Computed values

formula; symmetry; system; method; result
Ta2S5; Pmmn; (010) facet, 22.5 Å film; WC; work function 5.21 eV
Pd3Pt2NiGe3; Pm; -; MACE-MPA-0 (machine-learned potential); formation energy -0.46 eV/atom